Q: What does r2SCAN give for the V_Ga (q = 0) defect (site 1 of 3) in ordered Ga₀.₅Al₀.₅N (#8) (36-atom supercell, elemental reference states)?
A: The defect formation energy is 7.51 eV.

Task: estimate the MACE-MPA-0 (machine-learned potential) result for the Al_Ni (q = 0) defect (9-fold site) in YNiAl intermetallic (#189) (27-atom supercell, elemental reference states).
Answer: defect formation energy 0.50 eV